Task: estimate the r²SCAN result for polar o-HfO2 with 6.25% of the cations replaced by Ti ((001) film, +1% biaxial strain, one Hf30Ti2O64 SQS, lowest-barrier unconstrained switching path found, 32 f.u.) (remark: not checked against measurements; the path passes a structure below both polar states; the saddle is unconfirmed).
Answer: energy barrier to polarisation reversal, ΔEb 7.0 meV per formula unit

Task: estimate the scalar-relativistic PBE0 result for the isolated neutral Re–Ir diatomic system (lowest unrestricted SCF solution located) (remark: unlike r2SCAN's).
Answer: N↑ − N↓ at 0.8 Å separation 4

Q: What does RPBE on r2SCAN geometries give for vacancy-mediated migration of K in Ti2CN (space group I4_1/amd, tetragonal) (alloy with ordered site occupancy, diffusing atom at a Ti lattice site, forming a pair with a missing Ti atom) (remark: the same calculation in r2SCAN missed its lab check)?
A: The extrinsic diffusion activation energy (fixed vacancy concentration) is 3.74 eV.

Task: estimate the r²SCAN result for Bi substituted at the Ru position in non-crystalline Ru70Ta30 (mean value over the sites sampled) (remark: not checked against measurements; a learned potential made the glass).
Answer: site-substitution energy against elemental bulk Bi and Ru 2.03 eV

Q: What does harmonic transition-state theory on optB88-vdW//rev-vdW-DF2 give for Hf(NH3)F2* dissociation to Hf(NH3)F* + F* on the HfN(100) surface exposing both Hf and N (remark: the same calculation in rev-vdW-DF2 missed its lab check on barriers)?
A: The log10 of the rate constant of the forward reaction in s⁻¹ at 200 °C is -1.9, the log10 of the rate constant of the forward reaction in s⁻¹ at 300 °C is 0.4, the log10 of the rate constant of the forward reaction in s⁻¹ at 400 °C is 2.0 and the log10 of the reverse reaction rate per site in s⁻¹ at unit coverages and 300 °C is 8.3.

Task: estimate the r²SCAN result for substitutional S on an Si site at the coincidence interface between tetragonal MoSi2(110) and O-terminated α-quartz SiO2(0001) (lowest-energy site, one solute atom per 1.59 nm², 9:7 surface unit cell match, twist angle 19°, SiO2 strain 4.4% and 4%) (remark: an idealized interface, with no sites tried inside the SiO2; the partner has distorted).
Answer: d_min(S-Mo) at the S solute 2.30 Å, d_min(S-O) at the S solute 2.98 Å, d_min(S-Si) at the S solute 3.14 Å, net Bader charge of the S solute -0.90 e and Voronoi atomic volume of segregated S 20.2 Å^3

Q: What does r²SCAN give for Mo migration by the vacancy mechanism in TiSi2 (space group Cmcm) (on Ti's site, paired with a vacancy of Ti, axes a < c < b)?
A: The QB(Mo, TS) from Bader charge analysis is 0.07 e, the magnetic moment of Mo at the transition state is 0.79 Bohr magnetons, the relaxation volume at the saddle point is 2.8 Å^3 and the minimum Mo-Si distance at the transition state is 2.29 Å.

Task: estimate the RPBE result for Ar migration along the Σ5 (310)[001] symmetric tilt grain boundary in fcc Rh (remark: the same calculation in r2SCAN missed its lab check).
Answer: ΔE for moving the solute from its most stable bulk Rh site to the segregation site (negative = downhill) -2.08 eV

Task: estimate the RPBE//r2SCAN+rVV10 result for the reaction C(CH3)3* → H* + CH2C(CH3)2(g) (β-hydride elimination; the group's β H atom goes to the In atom that bore the alkyl) at two bonded surface atoms (In-C(CH3)3 and bare P) on otherwise clean InP(111)A-2×2 (1.80 nm² cell) (remark: not checked against measurements; its electronic state is in doubt).
Answer: net reaction energy to the desorbed, separated products 0.53 eV and ΔE(ads. products), pre-desorption reaction energy 0.60 eV

Task: estimate the PBEsol ΔSCF on HSE06+D3(BJ) geometries result for a Mo atom (bonded to 5 S at 2.36 to 2.38 Å; 2.3 Å from the defect's centre; 3.0 Å into the monolayer MoS2 from the other interface) at an S vacancy (charge -1; spin moment 1 μB; 1.6 Å into the monolayer MoS2 from the interface) in a stack of amorphous Al2O3 on single-layer MoS2 (remark: atoms' shifts narrowly missed their lab check; one small model of the interface; the mean of any spin-split line; includes a move of the unpaired electrons, which photoemission may not show).
Answer: Mo 3d core-level shift vs. the average line in pristine monolayer MoS2 -0.77 eV

Task: estimate the HSE06 on r2SCAN geometries result for a Ga atom (bonded to 4 O; 3.65 Å from the defect) at an O vacancy (charge +2; the missing O was bonded to 2 In and 1 Ga; nearest metals Ga at 2.0 Å, In at 2.4 Å, In at 2.4 Å, Zn at 3.1 Å and Ga at 3.3 Å) in amorphous In-Ga-Zn oxide (In:Ga:Zn = 2:1:2) (remark: such values missed their lab check; a learned potential made the glass; the sign means little, as η is near 1).
Answer: quadrupole interaction constant C_Q of the ⁷¹Ga nucleus 7.7 MHz

Task: estimate the RPBE//rev-vdW-DF2 result for the reaction SiH3N(CH3)2* → SiH2N(CH3)2* + H* on Si-terminated CoSi2(111) precovered with 1.3 iPr-amd per nm² (1.49 nm² cell, iPr-amd: N,N'-diisopropylacetamidinate) (remark: it may split as it lands; the reactant is unbound in this method, so this means little).
Answer: activation energy (Ea) relative to the adsorbed reactant state 0.45 eV

Task: estimate the PBE0-D3(BJ)//ωB97X-D3(BJ) result for the gas-phase ligand-exchange reaction SiHBr3 + SiH4 → SiH2Br2 + SiH3Br (remark: not checked against measurements).
Answer: 298 K reaction enthalpy 2.3 kJ mol⁻¹

Q: What does HSE06 ΔSCF on r2SCAN+rVV10 geometries give for a surface O atom (bonded to 2 Zr, and to Al of the adsorbate; 0.6 Å below the adsorbate-free surface's top heavy atom) beside the adsorbed product of the step O-H* + AlMe2Cl → O-AlMeCl* + CH4 on hydroxylated monoclinic ZrO2(001) surface (7.5 bridging OH/nm²) (adsorbate coverage of 0.93 per nm²) (remark: its lab check passed, but had no case like this; the product may have lower forms)?
A: The binding energy Eb of the oxygen 1s level with respect to the vacuum level of the surface without adsorbates (calibrated to one measured line) is 535.04 eV and the O 1s core-level shift with respect to the substrate line is -0.01 eV.

Q: What does rev-vdW-DF2//r2SCAN+rVV10 give for a neutral S atom on As's site in clean GaAs(001)-c(4×4)β (1.28 nm² cell) (remark: r2SCAN+rVV10 missed its lab check; may include the trapping of the dopant's carrier)?
A: The E_seg(8→1) (negative = favourable) is 0.36 eV, the energy change on moving the substituent from the eighth atomic layer to the fourth (negative if favourable) is -0.51 eV and the segregation energy E(L6) − E(L8) is -0.10 eV.

Q: What does rev-vdW-DF2 give for B2H6 adsorbed on bare θ-TaN(0001), ending in Ta (coverage 1.12 per nm², reacted: split into BH (on Ta), 3 × H (on Ta) and BH2 (on Ta), 5 B-H bonds opened) (remark: the surface is metastable, as it has a lower form)?
A: The shortest bond from adsorbate B to surface Ta is 2.15 Å.

Q: What does PBEsol give for the band of the Ge-H stretch of GeH2 bonded to Ge and Si (2 modes per cell) at the reacting site after the step Ge2H6(g) → Ge2H5* + H* (at two bonded surface atoms (bare Si and bare Si)) on Si(110) covered with hydrogen except at the reacting site (1.3 nm² surface cell) (remark: not checked against measurements; the product may have lower forms; rough, from few k-points)?
A: The IR intensity per cell summed over both in-plane directions is 310 km/mol.

Q: What does rev-vdW-DF2 give for cyclo[CCHCHCHCH] adsorbed on Si-terminated IrSi(011) (axes b < a < c) precovered with 15.3 Si per nm² (supercell area of 1.57 nm²) (remark: this method missed its lab check on clean surfaces; the surface itself rearranges; an adsorbed state may be short-lived; the layer is metastable)?
A: The reaction energy of formation from gaseous CH4 and gaseous H2 is 5.14 eV and the adsorption energy penalty vs. the clean surface (positive = weaker binding) is -0.42 eV.

Q: What does r2SCAN with a full core hole give for an O atom (of a hydroxyl; neighbours In at 2.16 Å (which has 6 O), In at 2.22 Å (5 O), Zn at 2.28 Å (5 O); H at 0.964 Å; 0.96 Å from the defect) at interstitial H (charge +1; as a hydroxyl; nearest metals In at 2.7 Å, In at 2.8 Å, Zn at 2.8 Å, Zn at 2.8 Å and Ga at 3.1 Å) in a-In–Ga–Zn–O with cation ratio In:Ga:Zn = 2:1:3 (remark: such values missed their lab check; a learned potential made the glass; includes a lasting rearrangement of the glass)?
A: The defect-induced shift of the same atom's O K-edge onset is 1.74 eV and the O K-edge XAS centroid shift vs. the same atom in the defect-free structure is 1.14 eV.

Task: estimate the HISS result for N on O's site in bixbyite In2O3 (space group Ia-3) (net spin 0 μB at charge +1 and 1 μB at charge 0) (remark: one charge is never the lowest (negative U); a lower electronic state was found; one vibration describes it poorly; from an extrapolated curve; such values missed their lab check).
Answer: SHR in charge state 0, from the geometry of charge state +1 110

Task: estimate the PBEsol ΔSCF on HSE06 geometries result for an N atom (bonded to 1 H at 1.03 Å and 3 Si at 1.87 to 1.96 Å; bonded to the added H; 0.9 Å into the 4H-SiC from the interface at the C face (000-1) of 4H-SiC) at interstitial H (charge +1; 0.1 Å into the amorphous SiO2 from the interface at the C face (000-1) of 4H-SiC) in a stack of nitrided SiO2/4H-SiC (polar faces) (remark: atoms' shifts narrowly missed their lab check; one small model of the interface).
Answer: N 1s BE (vs. 4H-SiC VBM, calibrated to one measured line) 399.45 eV

Q: What does HSE06 give for Mg_Hf-Ta_Hf in HZO (space group Pc, monoclinic) (polar orthorhombic phase, Hf and Zr in alternate (001) planes, charge -2, spin 1/2, about C1 symmetry, nucleus: O with 1 Ta at 2.05 Å, 1 Zr at 2.13 Å and 1 Hf at 2.16 Å, 2.05 Å from the atom with the most spin)?
A: The isotropic hyperfine parameter a for ¹⁷O is 4.09 MHz, the ¹⁷O dipolar hyperfine coupling T (A∥ = a_iso + 2T) is -3.39 MHz, the ¹⁷O CQ is 2.61 MHz, the asymmetry parameter η is 0.16, the Voronoi atomic spin population ρ is 0.040 electrons and the atomic s spin population ρs (PAW sphere) is -0.001 electrons.

Q: What does a collision-limit estimate on CCSD(T)//PBE0-D3(BJ) give for the gas-phase reaction Mn(Me-amd)2 → Mn(Me-amd) + Me-amd (Me-amd: N,N'-dimethylacetamidinato) (remark: not checked against measurements; the program warned about an electronic state)?
A: The common logarithm of an upper bound on the high-pressure-limit rate constant in s⁻¹ at 200 °C is -22.4, the common logarithm of an upper bound on the high-pressure-limit rate constant in s⁻¹ at 300 °C is -14.9 and the common logarithm of an upper bound on the high-pressure-limit rate constant in s⁻¹ at 400 °C is -9.7.

Task: estimate the HSE06 on r2SCAN+rVV10 geometries result for polar orthorhombic (Pca21) Hf0.5Zr0.5O2 with Y on 6.25% of the cation sites and Ta on 6.25% of the cation sites (clamped to the polar phase's (001) plane at +2% biaxial strain, in its own lowest orientation, one quasi-random Hf14Zr14Y2Ta2O64 cell) (remark: not checked against measurements).
Answer: film energy relative to the polar orthorhombic phase (Pca2_1) film -11.2 meV per formula unit